First-principles data

alpha-quartz GeO₂, substitutional Mg impurity at the Ge site (MgGe), global-minimum configuration found for each charge state | r²SCAN (remark: the supercell may bias an open shell's anisotropy; not checked against measurements) | slope of the formation energy with tensile biaxial strain in the (001) plane (charge -1, Fermi level at the valence band top) -56 meV/% | slope of the formation energy with tensile strain under uniaxial stress along [100] (charge -1, Fermi level at the valence band top, minimum over orientations) -30 meV/% | slope of the formation energy with tensile strain under uniaxial stress along [100] (charge -1, Fermi level at the valence band top, maximum over orientations) 4 meV/%
β-Si₃N₄, complex formed by a substitutional Hf impurity at the Si site and a substitutional C impurity at the Si site (HfSi–CSi), global-minimum configuration found for each charge state | r²SCAN (remark: the supercell may bias an open shell's anisotropy; not checked against measurements) | slope of the formation energy with tensile biaxial strain in the (001) plane (charge +1, Fermi level at the valence band top) -258 meV/% | slope of the formation energy with tensile strain under uniaxial stress along [100] (charge +1, Fermi level at the valence band top, minimum over orientations) -212 meV/% | slope of the formation energy with tensile strain under uniaxial stress along [100] (charge +1, Fermi level at the valence band top, maximum over orientations) 86 meV/%
HfZrO₄ (Pc), complex formed by a substitutional W impurity at the Hf site and a substitutional Sr impurity at the Hf site (WHf–SrHf), ordered alloy, ground-state structure in each charge state | HSE (remark: the supercell may bias an open shell's anisotropy; not checked against measurements) | slope of the formation energy with tensile biaxial strain in the (001) plane (charge -2, Fermi level at the valence band top) -200 meV/% | slope of the formation energy with tensile strain under uniaxial stress along [100] (charge -2, Fermi level at the valence band top) -15 meV/%
monoclinic HfO₂ (P2₁/c), complex formed by a substitutional Si impurity at the Hf site and a substitutional Nb impurity at the Hf site (SiHf–NbHf), global-minimum configuration found for each charge state | r²SCAN (remark: the supercell may bias an open shell's anisotropy; not checked against measurements) | slope of the formation energy with tensile biaxial strain in the (001) plane (charge -1, Fermi level at the valence band top) 214 meV/% | slope of the formation energy with tensile strain under uniaxial stress along [100] (charge -1, Fermi level at the valence band top) -14 meV/%
hafnon (HfSiO₄), complex formed by H in an interstitial position and antisite Si on the Hf sublattice (Hᵢ–Si_Hf), global-minimum configuration found for each charge state | HSE (remark: the supercell may bias an open shell's anisotropy; not checked against measurements) | slope of the formation energy with tensile biaxial strain in the (001) plane (charge +2, Fermi level at the valence band top) 243 meV/% | slope of the formation energy with tensile strain under uniaxial stress along [100] (charge +2, Fermi level at the valence band top, minimum over orientations) 36 meV/% | slope of the formation energy with tensile strain under uniaxial stress along [100] (charge +2, Fermi level at the valence band top, maximum over orientations) 196 meV/%
β-Ga₂O₃ (C2/m), complex formed by a substitutional Fe impurity at the Ga site and a substitutional Cl impurity at the O site (FeGa–ClO), global-minimum configuration found for each charge state | DD-r2SCAN (remark: the supercell may bias an open shell's anisotropy; not checked against measurements) | slope of the formation energy with tensile biaxial strain in the (001) plane (charge +1, Fermi level at the valence band top) -134 meV/% | slope of the formation energy with tensile strain under uniaxial stress along [100] (charge +1, Fermi level at the valence band top) -18 meV/%
α-CaF₂, complex formed by the F self-interstitial and a substitutional Y impurity at the Ca site (Fᵢ–Y_Ca), global-minimum configuration found for each charge state | HSE (remark: the supercell may bias an open shell's anisotropy; not checked against measurements) | slope of the formation energy with tensile biaxial strain in the (001) plane (charge +1, Fermi level at the valence band top, minimum over orientations) -55 meV/% | slope of the formation energy with tensile biaxial strain in the (001) plane (charge +1, Fermi level at the valence band top, maximum over orientations) -48 meV/% | slope of the formation energy with tensile strain under uniaxial stress along [110] (charge +1, Fermi level at the valence band top, minimum over orientations) -28 meV/% | slope of the formation energy with tensile strain under uniaxial stress along [110] (charge +1, Fermi level at the valence band top, maximum over orientations) 3 meV/%
cubic Y₂O₃, complex formed by a substitutional N impurity at the O site and a substitutional Hf impurity at the Y site (NO–HfY), global-minimum configuration found for each charge state | DD-r2SCAN (remark: the supercell may bias an open shell's anisotropy; unreliable, as a carrier is only weakly bound; not checked against measurements) | slope of the formation energy with tensile biaxial strain in the (001) plane (charge -1, Fermi level at the valence band top, minimum over orientations) 16 meV/% | slope of the formation energy with tensile biaxial strain in the (001) plane (charge -1, Fermi level at the valence band top, maximum over orientations) 29 meV/% | slope of the formation energy with tensile strain under uniaxial stress along [110] (charge -1, Fermi level at the valence band top, minimum over orientations) -7 meV/% | slope of the formation energy with tensile strain under uniaxial stress along [110] (charge -1, Fermi level at the valence band top, maximum over orientations) 31 meV/%
alpha-Al₂O₃, complex formed by a substitutional Mg impurity at the Al site and a substitutional C impurity at the Al site (MgAl–CAl), global-minimum configuration found for each charge state | DD-r2SCAN (remark: the supercell may bias an open shell's anisotropy; not checked against measurements) | slope of the formation energy with tensile biaxial strain in the (001) plane (charge +1, Fermi level at the valence band top) 33 meV/% | slope of the formation energy with tensile strain under uniaxial stress along [100] (charge +1, Fermi level at the valence band top, minimum over orientations) -7 meV/% | slope of the formation energy with tensile strain under uniaxial stress along [100] (charge +1, Fermi level at the valence band top, maximum over orientations) 28 meV/%
rhombohedral LaAlO₃ (R-3c), complex formed by H in an interstitial position and a substitutional Hf impurity at the Al site (Hᵢ–Hf_Al), global-minimum configuration found for each charge state | DD-r2SCAN (remark: rough, as the host's stress is far from linear; the supercell may bias an open shell's anisotropy; not checked against measurements) | slope of the formation energy with tensile biaxial strain in the (001) plane (charge +1, Fermi level at the valence band top) -418 meV/% | slope of the formation energy with tensile strain under uniaxial stress along [100] (charge +1, Fermi level at the valence band top, minimum over orientations) -199 meV/% | slope of the formation energy with tensile strain under uniaxial stress along [100] (charge +1, Fermi level at the valence band top, maximum over orientations) -35 meV/%